Simulation summary

CaAu<sub>2</sub> (Imma, #74) / r2SCAN + spin-orbit coupling (remark: not checked against measurements) / electron-phonon interaction constant lambda 0.315 / transport electron-phonon coupling constant λ<sub>tr</sub> along a 0.302 / transport e-ph coupling strength in the b direction, λ<sub>tr</sub>,b 0.323 / transport electron-phonon coupling constant λ<sub>tr</sub> along c 0.304 / ω<sub>log</sub> 6.74 meV